Computed values

SevenNet-l3i5 (machine-learned potential) gives ordered Hf$_{0.5}$Zr$_{0.5}$GeO$_{4}$ (I-4m2, #119) (-1.5% equibiaxial strain in (001)) an atomic volume of 11.8 Å³ per atom.
PBEsol gives ordered Sn$_{0.5}$Ge$_{0.5}$ (I-4m2, #119) an atomic volume of 22.6 Å³ per atom.
PET-OMat-S (machine-learned potential) predicts that ordered Cd$_{0.2}$Mg$_{0.8}$S$_{0.2}$Se$_{0.8}$ (Imm2, #44) has a heat of formation of -1.14 eV atom⁻¹.
PBE+D3(BJ) predicts that ordered In$_{0.75}$Ga$_{0.25}$Se$_{0.75}$S$_{0.25}$ (P3m1, #156) (-3% equibiaxial strain in (0001)) has a directionally averaged hole effective mass (harmonic mean) of 0.279 mₑ, an energy difference ΔE with respect to the unstrained lattice of 13.99 meV atom⁻¹ and an average in-plane stress (σ$_{xx}$ + σ$_{yy}$)/2 (tensile > 0) of -2.874 GPa.